Calculated properties

| Crystal | Space group | System | Functional | Remark | Result |
|---|---|---|---|---|---|
| amorphous Al2O3 with 7.2 OH per nm² | - | reaction O-H* + MoO2Cl2 → O-MoO2Cl* + HCl at a full inhibitor layer of CF3COOH (bound by CF3COOH + OH* → C2O2F3* + H2O; 3.6 per nm²), 1.11 nm² cell | optB88-vdW//r²SCAN+rVV10 | not checked against measurements; an unconfirmed saddle; one patch of a glass that a learned potential made; the slab has a lower form | energy of the transition state with respect to the separated reactants 0.66 eV; E<sub>TS</sub> − E<sub>IS</sub>, with the adsorbed state as initial state (IS) 1.47 eV |
| InGaZnO<sub>4</sub> | No. 10 | complex formed by hafnium on the indium site and a vacancy on the indium sublattice, ordered cation sublattice, most stable configuration taken separately for each charge state | HSEsol | not checked against measurements | minimum eigenvalue of the elastic dipole tensor P(q = -2), electron chemical potential at the VBM (positive for a defect that expands the host) -2.0 eV; intermediate principal value of the elastic dipole tensor (positive = expansive) for charge state -2, Fermi level at the VBM 0.4 eV; P<sub>1</sub> in the -2 charge state for E<sub>F</sub> = E<sub>v</sub> (elastic dipole principal values ordered P<sub>1</sub> ≥ P<sub>2</sub> ≥ P<sub>3</sub>, positive for dilatation of the crystal) 0.9 eV |
| the aqueous reaction HOCl + SiH(OSiH3)3 → HCl + Si(OH)(OSiH3)3 | - | undissociated molecules at 1 mol/L in pure water, no explicit solvent | ωB97M-V/C-PCM//B3LYP-D4 | checked against only a few measurements | Gibbs free energy of reaction at 25 °C -358.8 kJ/mol |
| pristine Ag(111) | - | ordered monolayer of the carboxylic acid C19H38O2 (R-COOH → RCOO* + ½ H2, R = octadecyl) | r²SCAN+rVV10 on rev-vdW-DF2 geometries | this kind of calculation missed its lab check | surface density that minimises the energy per adsorbed molecule (3.97, 4.63 and 5.56 compared) 5.56 molecules/nm² |
| clean Mo(110) compared with amorphous SiO<sub>2</sub> with an OH density of 4.1 nm⁻² | - | initial uptake of trimethylindium after the inhibitor aniline (100 Pa; a full layer wherever it stays), at 10 Pa precursor | transition-state theory on r²SCAN+rVV10 (no better than guessing on published processes) | this method missed its lab check on sticking probabilities; first steps on ideal surfaces, not a film's selectivity; one patch of a glass that a learned potential made; the slab has a lower form; this approach missed its lab check on selectivity | log10 of the Mo(110)/SiO<sub>2</sub> uptake rate ratio at 150 °C -12.5; log10 of the Mo(110)/SiO<sub>2</sub> uptake rate ratio at 250 °C -11.1; log10 of the Mo(110)/SiO<sub>2</sub> uptake rate ratio at 350 °C -9.9 |
| α-quartz SiO<sub>2</sub> | - | complex formed by carbon on the silicon site and copper in an interstitial position, charge +2, spin 1/2, about C1 symmetry, nucleus: O with 2 Si at 1.63 to 1.65 Å, 2.41 Å from the atom with the most spin | r²SCAN on HSE06 geometries | - | ¹⁷O quadrupole coupling constant -4.41 MHz; N↑ − N↓ in the atom's Voronoi cell 0.033 electrons |
| hydrogen interstitial close to the amorphous HfO<sub>2</sub>/amorphous InGa<sub>3</sub>Zn<sub>2</sub>O<sub>8</sub> interface | - | z = 3.8 Å into a-HfO<sub>2</sub> (z = 0 at interface 2), nearest bonded atoms 1 O at q = +1 and 3 Hf at q = -1 | HISS | one site in one model; shallow levels aren't counted | thermodynamically stable charge state for all Fermi levels in the gap of amorphous InGa<sub>3</sub>Zn<sub>2</sub>O<sub>8</sub> 1 e |
| SiF* dissociation to F* and Si* on the Si-terminated (112) surface of tetragonal WSi<sub>2</sub> | - | - | RPBE//rev-vdW-DF2 | the surface itself rearranges | E<sub>TS</sub> − E<sub>IS</sub>, with the adsorbed reactant as initial state 0.73 eV |
| tetragonal perovskite PbTiO<sub>3</sub> | - | germanium on the lead site, Δμ<sub>i</sub> = 0 for all elements, relative to the elemental phases | rev-vdW-DF2 with HSE06 band edges | not checked against measurements | formation energy with the Fermi level at midgap 0.42 eV; most stable charge state with the Fermi level at midgap 0.00 e |
| bare Cu(111) surface | - | reaction HfI4 → HfI3* + I* at a full inhibitor layer of acetylacetone (enol) (bound by Hacac → C5H7O2* + ½ H2; 2.7 per nm²), A = 1.48 nm² per cell | r²SCAN+rVV10 | not checked against measurements; the inhibitors move aside, over an unknown barrier | reaction energy before product desorption, relative to the separated reactants -3.01 eV |
| amorphous TiO2 with 4.1 OH per nm² | - | reaction O-[C3H9Si]* + MoCl5 → O-MoCl4* + [C3H9Si]Cl at a full inhibitor layer of (dimethylamino)trimethylsilane (bound by SiMe3(NMe2) + H* → SiC3H9* + C2H7N; 3.4 per nm²), less one molecule per cell,, 1.46 nm² cell, gas at 10 Pa | transition-state theory on optB88-vdW//r²SCAN+rVV10 | not checked against measurements; from a constrained structure, not a true saddle; one patch of a glass that a learned potential made; the true top may be higher; with estimated vibrations | Arrhenius activation energy E<sub>a</sub> with the adsorbed state as initial state, T = 400 °C 0.22 eV; common logarithm of the forward reaction rate coefficient (per second, from the adsorbed state) at 400 °C 11.5; decadic logarithm of the reverse reaction rate constant, k in s⁻¹, at 400 °C 9.9; log10 of the probability of reaction per gas-surface collision at 400 °C -0.3 |
| MoO<sub>2</sub>I<sub>2</sub>(ads) on C-precovered Mo(110) with an C areal density of 8.9 × 10^14 cm⁻² | - | in-plane cell area 1.12 nm² | rev-vdW-DF2 | the surface itself rearranges; the layer rearranges into a higher form than its reference, and a lower one may exist; it may split as it lands; the layer has a lower arrangement that the search missed; may include a further rebuilding of the surface | shortest bond between an Mo atom of the adsorbate and an Mo atom of the surface 2.46 angstrom; shortest interfacial I–Mo bond, adsorbate I to surface Mo 2.77 angstrom; shortest interfacial O–Mo bond, adsorbate O to surface Mo 1.90 angstrom; longest intra-adsorbate Mo-I bond length 3.05 angstrom; longest intra-adsorbate Mo-O bond length 1.99 angstrom |